amorphous Al2O3 with 7.2 OH per nm², iodoethane adsorbed, 1.11 nm² cell / r2SCAN+rVV10 (remark: one patch of a glass that a learned potential made; the slab has a lower form) / minimum interatomic distance between I of the adsorbed molecule and Al of the substrate surface 3.13 Å / adsorbate net charge from Bader analysis 0.04 e